At the DFT (PBEsol) level, rhombohedral Cd1 Ga4 S1 Sb4 (11-20) in R3m (8.6 Å film) shows an electron affinity of 3.96 eV.